When O vacancy in amorphous In–Ga–Zn–O with a cation ratio In:Ga:Zn of 2:3:1 (sample #4, 174 atoms) is calculated with HSE06 (relaxed in HSE06) (remark: a learned potential made the glass; not checked against measurements; corrected for the glass's own relaxation), the long-range migration barrier from the deepest site (charge +2) is 1.22 eV.
We ran ωB97M(2)//PBE0-D3(BJ) on the gas-phase reaction SeH(NEtMe) → Se + HNEtMe (remark: not checked against measurements) and found that its reaction enthalpy at 298 K is 130.4 kJ/mol.
We ran transition-state theory on PBEsol with r2SCAN+rVV10's prefactor on a lone Ru adatom on Ta(110) with Ru substituting for one in four surface-layer atoms (remark: not checked against measurements; the added element's arrangement is assumed) and found that its rate per path of hopping in the easiest direction (25 °C) is 0.024 s⁻¹, its rate per path of hopping in the easiest direction (100 °C) is 15 s⁻¹, its rate per path of hopping in the easiest direction (250 °C) is 22000 s⁻¹ and its rate per path of hopping in the easiest direction (400 °C) is 1.3e+06 s⁻¹.
When the gas-phase ion-pair formation e⁻ + TaMeCl2 → TaMeCl⁺ + Cl⁻ + e⁻ is calculated with r2SCAN-D4//ωB97X-D3(BJ) (remark: not checked against measurements; a ground state's spin is unsure), the thermochemical threshold energy at 0 K is 8.53 eV.
When gaseous GaCl2(OtBu)⁺ (doublet, cation of: (tert-butoxo)dichlorogallium) is calculated with ωB97X-D3(BJ), the Hirshfeld charge on the Ga atom is 0.64 e, the Hirshfeld charge on each Cl atom is -0.08 e, the Hirshfeld charge on the tert-butoxo ligand is 0.52 e, the Hirshfeld spin population on the Ga atom is 0.01, the Hirshfeld spin population on each Cl atom is 0.01 and the Hirshfeld spin population on the tert-butoxo ligand is 0.97.
When O1-CoO₂ is calculated with r2SCAN+rVV10//rev-vdW-DF2 (remark: not checked against measurements; has imaginary modes; open d shells are described poorly without a U), the harmonic enthalpy of formation at 298 K (from solid Co and O2 gas at 1 bar) is -1.051 eV/atom.
When a Pt atom occupying a Sn lattice site (Pt_Sn) in rutile SnO₂ (P4₂/mnm) (charge state 0, defect concentration 1×10²⁰ cm⁻³, T = 300 K, within the RTA) is calculated with r2SCAN + T-matrix and Boltzmann transport (remark: this method missed its lab check), the phonon frequency (below which 50% of the heat is carried) is 2.9 THz and the phonon mean free path (below which 50% of the heat is carried) is 74 nm.
When the gas-phase reaction InCp + HF → InF + CpH is calculated with transition-state theory on ωB97M(2)//PBE0-D3(BJ) (remark: not checked against measurements; the barrier from the reactants' complex may be much higher), the log10 of the rate per molecule in s⁻¹ under 100 Pa of the co-reactant (200 °C) is -0.2, the log10 of the rate per molecule in s⁻¹ under 100 Pa of the co-reactant (300 °C) is 0.5 and the log10 of the rate per molecule in s⁻¹ under 100 Pa of the co-reactant (400 °C) is 0.9.
When gaseous SnMe3(vinyl) (name: trimethyl(vinyl)tin) is calculated with ωB97M-V//ωB97X-D3(BJ), the C 2p share of the orbital emptied by vertical ionization is 85 %, the Sn 5p share of the orbital emptied by vertical ionization is 8 % and the root-mean-square radius of the orbital emptied by vertical ionization is 2.4 Å.
We ran r2SCAN+rVV10 on the band of the scissor of CH2 bonded to C and Si (one mode per cell) at the reacting site after the step O-H* + Si(nPr)(OMe)3 → O-Si(nPr)(OMe)2* + MeOH on α-cristobalite SiO₂(101) surface with 4.9 single silanol groups per nm² (cell covering 1.6 square nanometres) (remark: not checked against measurements; the product may have lower forms) and found that its infrared intensity (per cell, field normal to the surface) is 5.3 km/mol.
When the chlorine-on-oxygen substitutional defect in amorphous indium-gallium-zinc oxide (In:Ga:Zn molar ratio of 4:2:3) (for EF at the conduction band minimum and ½Cl₂ and ½O₂ reservoirs, at the oxygen site formerly bound to gallium at 1.89 and 1.92 Å and indium at 2.29 and 2.30 Å) is calculated with DD-PBE0 (remark: a learned potential made the glass; not checked against measurements; one site in one model), the formation energy (charge +1) is 2.68 eV.
We ran PBEsol on Cr at an interstitial site (Crᵢ) in Si (ground-state configuration along the migration path) (remark: the same calculation in r2SCAN missed its lab check) and found that its relaxation volume (charge +1, Fermi level at the valence band top) is 5.0 Å³ and its relaxation volume (charge +1, Fermi level at the conduction band bottom) is 2.0 Å³.
When the gas-phase ion-pair formation e⁻ + Ir(hfac)(CO) → Ir(CO)⁺ + hfac⁻ + e⁻ (hfac: hexafluoroacetylacetonato) is calculated with r2SCAN-D4//ωB97X-D3(BJ) (remark: not checked against measurements), the thermochemical threshold energy at 0 K is 8.61 eV.
We ran rev-vdW-DF2//r2SCAN+rVV10 on the reaction Ga(CH3)2* + H* → GaCH3* + CH4(g) (elimination from an adsorbed fragment; the group's CH3 leaves with the other site's H) at two bonded surface atoms (Ga-H and N-Ga(CH3)2) on otherwise clean GaN(101̄0) surface (cell cross-section 1.32 nm² parallel to the surface) (remark: not checked against measurements) and found that its activation barrier is 2.14 eV and its reverse barrier (from the adsorbed products) is 1.68 eV.
We ran ωB97M-V/SMD//B3LYP-D4 on the second transition state in the aqueous cleavage of the B-O bond of B(OH)2-OSi(OH)3 (a cluster model of borosilicate glass) by acid hydrolysis with H3O⁺ (1 further explicit water, etchant at 1 mol/L, associative path; at this point: H transfer) and found that its B-O Wiberg bond order (bond to the leaving group) is 0.64, its intrinsic atomic orbital charge on the central B is 0.93 e and its intrinsic atomic orbital charge on the leaving O is -0.82 e.
When gaseous AlF3(thf) (name: trifluoro(tetrahydrofuran)aluminium) is calculated with ωB97X-D3(BJ), the Hirshfeld charge on the Al atom is 0.58 e, the Hirshfeld charge on each F atom is -0.32 e and the Hirshfeld charge on the tetrahydrofuran ligand is 0.39 e.
We ran HSE06 on a Si atom occupying a N lattice site (Si_N) in AlN (charge 0, spin 1/2, about C1 symmetry, nucleus: Al with 3 N at 1.88 to 1.89 Å and 1 Si at 2.25 Å, 2.25 Å from the atom with the most spin) and found that its quadrupole coupling eQVzz/h of ²⁷Al is 2.05 MHz, its field-gradient asymmetry η is 0.61, its net spin on the atom (in its Voronoi cell) is 0.002 electrons, its net s spin on the atom (in its PAW sphere) is -0.002 electrons, its net p spin on the atom (in its PAW sphere) is -0.003 electrons and its net d spin on the atom (in its PAW sphere) is 0.001 electrons.
When a free-standing 0.67 nm thick (110) film of Mo (Im-3m) (3 atomic layers, 300 K, current along [001]) is calculated with PBEsol on rescaled r2SCAN geometries (remark: not checked against measurements), the ballistic conductance per width is 13.3 G₀/nm, the ballistic conductance per cross-sectional area is 1.55 ×10¹⁵ S/m², the ratio to the bulk's ballistic conductance per area is 1.18 and the ratio to the bulk's conductivity (at the same constant relaxation time) is 0.973.
We ran DD-PBE0 on HSE06 geometries on the H-vacancy pair (Hᵢ–V_N) in beta-Si₃N₄ (charge -1, spin 1/2, on the N site with 3 Si at a mean 1.74 Å, about C1 symmetry, nucleus: Si with 1 H at 1.71 Å and 3 N at 1.77 to 1.81 Å, 2.93 Å from the atom with the most spin) (remark: this charge is never the stable one) and found that its net spin on the atom (in its Voronoi cell) is 0.156 electrons.
When an O atom (bonded to 2 In and 1 Zn at 1.99 to 2.05 Å) in amorphous InGaZnO₄ cooled from the melt at 3 K/ps (pristine, quenched model 2) is calculated with r2SCAN (remark: such values missed their lab check; a learned potential made the glass), the quadrupole coupling C_Q of ¹⁷O is 4.17 MHz and the field-gradient asymmetry η is 0.74.
We ran ωB97M-V without VV10//ωB97X-D3(BJ) on gaseous IrOI (name: iodooxoiridium) (remark: a ground state's spin is unsure; spin-contaminated) and found that its dipole moment is 1.47 D.
When the gas-phase electron-impact dissociative ionization e + AlH(SH) → AlH⁺ + SH + 2e is calculated with ωB97M-V//ωB97X-D3(BJ) (remark: not checked against measurements), the thermochemical threshold energy at 0 K is 10.69 eV.
When the gas-phase dissociative electron attachment e⁻ + Ru(Me-amd)(CO) → Ru(Me-amd)⁻ + CO (Me-amd: N,N'-dimethylacetamidinato) is calculated with r2SCAN-D4//ωB97X-D3(BJ) (remark: not checked against measurements), the thermochemical threshold energy at 0 K is 2.36 eV.
When the transition state for MoOF₄ + Si(NH₂)₄ → MoO(NH₂)F₃ + SiF(NH₂)₃ in the gas phase (singlet path; second reactant: a molecular model of an amino group; surface modeled: silicon nitride) is calculated with ωB97X-D3(BJ), the Si-F distance (forming bond) is 1.72 Å and the Si-F Mayer bond order (forming bond) is 0.74.
When an adlayer of iPr-amd on Cu(111) (1.41 nm² cell, iPr-amd: N,N'-diisopropylacetamidinate) is calculated with RPBE//rev-vdW-DF2 (remark: not checked against measurements), the mean formation energy per adsorbate (0.7 per nm², against CH4(g), NH3(g) and H2(g)) is 9.36 eV, the mean formation energy per adsorbate (1.4 per nm², against CH4(g), NH3(g) and H2(g)) is 9.51 eV and the mean formation energy per adsorbate (2.1 per nm², against CH4(g), NH3(g) and H2(g)) is 10.68 eV.
We ran PBE0-D3(BJ)/SMD//B3LYP-D4 with no outer waters on the aqueous conversion of [Cd(NH2OH)2(H2O)5]²⁺ (distorted pentagonal bipyramidal, singlet, ligand bound by 1 O on N and 1 amine N, protonated at O on N and amine N) to [Cd(NH2OH)2(H2O)4]²⁺ (octahedral, singlet, ligand bound by 2 amine N, protonated at O on N ×2) (balanced by liquid water; ligand, in any protonation state: hydroxylamine) (remark: not checked against measurements) and found that its standard Gibbs energy change at 25 °C is -5.5 kJ/mol.
When an O vacancy near the interface of amorphous Al2O3 on bixbyite In2O3(001) (0.0 Å into the bixbyite In2O3 from interface 1, total charge 0, reaction: the O vacancy + H2 → 2 H on its cations) is calculated with HISS (remark: one path at one site in one model; not checked against measurements), the energy of the initial state relative to the neutral site alone and H2 in the gas is 0.23 eV, the energy of the transition state relative to the neutral site alone and H2 in the gas is 1.16 eV and the energy of the final state relative to the neutral site alone and H2 in the gas is -0.01 eV.
When the gas-phase reaction BHBr2 → BHBr + Br is calculated with r2SCAN-D4//PBE0-D3(BJ) (remark: not checked against measurements), the bond dissociation enthalpy at 298 K is 419.2 kJ/mol.
We ran r2SCAN+rVV10 with PBEsol's Born charges and ε∞ on perovskite (CaTiO₃)_8 containing 1 Ca-site La and 1 O-site N (most favorable arrangement found, cell and ions relaxed, space group P1, pseudo-cubic axes with a ≤ b ≤ c, monodomain fixed-strain response at 0 K) (remark: this method missed its lab check; functionals disagree on how polar it is; the cell is polar, so this may be a frozen ferroelectric's response; r2SCAN+rVV10 overestimates undoped CaTiO3's permittivity) and found that its mean static permittivity is 223, its static permittivity along a is 152, its static permittivity along b is 195 and its static permittivity along c is 321.
We ran ωB97M-V/SMD//B3LYP-D4 with no outer waters on [Cu(SO₄)(OH)(H₂O)₃]⁻(aq) (square pyramidal, doublet, ligand bound by 1 sulfuryl O; ligand, in any protonation state: sulfate) and found that its HOMO energy is -9.754 eV, its LUMO energy (may be a diffuse state) is -0.186 eV, its continuum solvation energy is -386.5 kJ/mol and its dipole moment (about the center of mass) is 17.15 D.
When polar orthorhombic (Pca21) Hf0.5Zr0.5O2 with Ga on 3.12% of the cation sites, Sc on 3.12% of the cation sites and compensating vacancies on 1.56% of the O sites (stress-free, one quasi-random Hf15Zr15GaScO63 cell, uniform polarization reversal with oxygen crossing the cation planes, through Pbcm) is calculated with r2SCAN (remark: not checked against measurements), the switching barrier is 147.6 meV per formula unit, the energy of the reversed state relative to the start, with the dopants left in place is 0.1 meV per formula unit and the spontaneous polarization (half the charge switched along c) is 69.4 μC/cm².
When B–O bond scission of BO* to B* + O* over the Al/Ni termination of NiAl(110) is calculated with RPBE//rev-vdW-DF2 (remark: the barrier may be too low, as DFT didn't follow the whole path), the activation barrier from the adsorbed reactant is 1.64 eV.